Formula	Space group	System	Functional	Remark	Result
Sn6Au2Mn	Immm	(001)-oriented surface, 14.3 Å film	optB88-vdW	-	electron spin polarization in an energy window around E_F -25.53 %; largest local magnetic moment (spin contribution) 2.611 μ_B
ZnCoY2	P4/mmm	(110)-oriented surface, 7.2 Å film	HSE06	-	electron spin polarization in an energy window around E_F -11.19 %; largest local magnetic moment (spin contribution) 1.736 μ_B
TiMg7H16	Fm-3m	neutral native Ti interstitial (Ti_i), 24-atom cell	LAK	doubtful	electron spin polarization in an energy window around E_F -32.27 %
Pd5V	Cmmm	(100)-oriented surface, 7.7 Å film	r2SCAN	-	electron spin polarization in an energy window around E_F 53.08 %; largest local magnetic moment (spin contribution) 1.842 μ_B
CuNiSc	I4mm	Mn on the Cu site (MnCu), 1 in 9	HSE06	-	electron spin polarization in an energy window around E_F 16.02 %; net spin magnetic moment per cell 8.729 μ_B; largest local magnetic moment (spin contribution) 4.275 μ_B
delta-SnAu	-	vanadium on the Au site, 1 in 16	HSE06	-	electron spin polarization in an energy window around E_F 1.26 %; largest local magnetic moment (spin contribution) 2.809 μ_B
Ni3Mo4	Cmmm	Fe on the Mo site (FeMo) (15-fold site), 1 in 16	LDA	-	electron spin polarization in an energy window around E_F -4.65 %; net spin magnetic moment per cell 2.156 μ_B; largest local magnetic moment (spin contribution) 2.043 μ_B
HgEu	Pm-3m	(110)-oriented surface, 10.7 Å film	BEEF-vdW	-	electron spin polarization in an energy window around E_F 26.40 %; largest local magnetic moment (spin contribution) 6.699 μ_B
Heusler Co2MnSi	-	In on the Mn site (InMn), 1 in 8	r²SCAN+rVV10	doubtful: the average over energy may be far from the value at the Fermi level itself, and can even change the other way	electron spin polarization in an energy window around E_F 73.18 %
GaCu2Mn	Fm-3m	(110)-oriented surface, 6.2 Å film	BEEF-vdW	doubtful	electron spin polarization in an energy window around E_F -27.57 %
Cu2NiCo4	R3m	(11-20)-oriented surface, 3.7 Å film	WC	doubtful	electron spin polarization in an energy window around E_F -71.62 %
Ni2Co2GeSi3	Fmm2	(110)-oriented surface, 11.0 Å film	r2SCAN	doubtful	electron spin polarization in an energy window around E_F -24.31 %
TiCo6Al5	Cmmm	neutral Al-on-Co antisite (next to 7 Al and 1 Ti), 36-atom cell	r2SCAN	-	electron spin polarization in an energy window around E_F 36.71 %; net spin magnetic moment per cell 6.98 μ_B; largest local magnetic moment (spin contribution) 0.669 μ_B
Co5IrSc6	Cmmm	(010)-oriented surface, 19.7 Å film	r²SCAN+rVV10	doubtful	electron spin polarization in an energy window around E_F -9.82 %
GaPt2Fe	I4/mmm	(100)-oriented surface, 7.8 Å film	HSE06	doubtful: the cells may be in different spin or electronic states, so their differences needn't come from the stated change	electron spin polarization in an energy window around E_F -8.08 %; largest local magnetic moment (spin contribution) 3.592 μ_B
GaCr4AuS8	F-43m	Zn on the Au site (ZnAu), 1 in 4	HSE06	not the ground state; doubtful	electron spin polarization in an energy window around E_F -14.14 %
Ag4Cu4PO5	C2	close pair	HSE06	-	electron spin polarization in an energy window around E_F -26.21 %; largest local magnetic moment (spin contribution) 0.720 μ_B
Co3Si	P63/mmc	Mg substituting for Si, 1 in 6	PBEsol	-	electron spin polarization in an energy window around E_F -47.21 %; net spin magnetic moment per cell 18.35 μ_B; largest local magnetic moment (spin contribution) 1.120 μ_B
TaMoCo5Al	Amm2	neutral H interstitial, 32-atom cell	r2SCAN	doubtful	electron spin polarization in an energy window around E_F 6.34 %; net spin magnetic moment per cell 4.912 μ_B; largest local magnetic moment (spin contribution) 1.248 μ_B
Ni7Pd	Fm-3m	Cd on the Pd site (CdPd), 1 in 4	PBEsol	doubtful: the average over energy may be far from the value at the Fermi level itself, and can even change the other way	electron spin polarization in an energy window around E_F -60.81 %
MnCo2Sn	Fm-3m	-	LDA	doubtful: the average over energy may be far from the value at the Fermi level itself, and can even change the other way	electron spin polarization in an energy window around E_F 27.91 %
NiAl2O4	Fd-3m	Co substituting for Ni, 12.5% Co	PBEsol	-	electron spin polarization in an energy window around E_F -99.94 %; net spin magnetic moment per cell 17 μ_B; largest local magnetic moment (spin contribution) 2.484 μ_B
Ni4SrO8	R-3m	-	r2SCAN	-	electron spin polarization in an energy window around E_F 44.49 %
HfMnIrRh	F-43m	(110) surface, 6.6 Å film	HSE06	doubtful	electron spin polarization in an energy window around E_F -41.87 %